{"compound": "monoclinic Al₃CrMoSi", "space_group": "C2", "method": "r²SCAN", "net magnetic moment [μB/atom]": 0.0}
{"compound": "tetragonal NiPt₂Rh", "space_group": "P4/mmm", "method": "r²SCAN", "net magnetic moment [μB/atom]": 0.7}
{"compound": "CdInAsTe", "space_group": "Pmc21", "method": "r2SCAN+rVV10", "net magnetic moment [μB/atom]": 0.0}
{"compound": "cubic Ag₃CaO₁₂V₂Zn₂", "space_group": "Pn3̄", "method": "r²SCAN", "remark": "the magnetic order is undecided", "net magnetic moment [μB/atom]": 0.1}